{"compound": "BaSnF6", "space_group": "R-3", "method": "DFT-PBE", "static permittivity": 5.0}
{"compound": "MgZnO2", "space_group": "P3m1, No. 156", "system": "under biaxial strain of +3% in the (0001) plane", "method": "DFT-PBEsol", "static permittivity": 8.4}